{"formula": "monoclinic hafnium(IV) oxide", "sg": "P21/c", "case": "interstitial B atom, charge +2, spin 1/2, about C1 symmetry, nucleus: Hf with 7 O at 2.01 to 2.32 Å, 4.5 Å from the atom with the most spin", "xc": "HSE06", "remark": "this charge is never the stable one; the isotropic part lacks core polarization", "smallest-magnitude principal value of the ¹⁷⁷Hf hyperfine tensor [MHz]": 23.8, "¹⁷⁷Hf principal hyperfine coupling constant (middle by magnitude) [MHz]": 23.9, "largest-magnitude principal value of the ¹⁷⁷Hf hyperfine tensor [MHz]": 27.1}